Computed values

Task: estimate the r2SCAN molecular dynamics result for the recoil ejection of V from the surface of bare VN(100) (kick along the outward normal to the V atom, which has 5 V-N bonds to the surface and lies 0.33 Å below the highest atom, 0.67 nm² cell at 0 K, one trajectory after a recoil of 8.125 eV).
Answer: normal kinetic energy of the V atom at 110.62 fs 0.71 eV and normal kinetic energy of the V atom at 141.49 fs 0.51 eV